Calculated properties

Crystal & Space group & Functional & Remark & Energy of mixing from HfZrNbN3 and TiZrNbN3 in the I4mm structure [meV/atom] \\
\hline
orthorhombic ordered Hf$_{0.5}$Ti$_{0.5}$ZrNbN$_{3}$ & Amm2, #38 & rSCAN & doubtful: it includes the strain energy of another functional's geometry & 2.266 \\